PET-MAD-S 1.6 (machine-learned potential) gives HfWO5 (space group Pmn21) (remark: without LO-TO splitting) a maximum zone-center phonon frequency (no LO-TO splitting) of 985 cm-1.

PBE gives SnPbGe2 (space group P-4m2, tetragonal) (+0.75% uniaxial strain along [100]) a lattice constant c of 6.312 Å, a mass density of 6.149 g/cm^3, an average nearest-neighbor distance of 2.728 Å, a distance from tin to the closest atom in its first coordination shell of 2.712 Å, a longest Sn bond length in the first coordination shell of 2.718 Å and an average lateral strain of -0.194 %.

r2SCAN gives CsCl-type LiMg a volume per atom of 20.3 Å³/atom.

vdW-DF-C09 predicts that InGaSe2Te (space group R3m, rhombohedral) has an electronic DOS in a window of about ±0.2 eV centered on the Fermi energy of 0.251 states/eV per atom.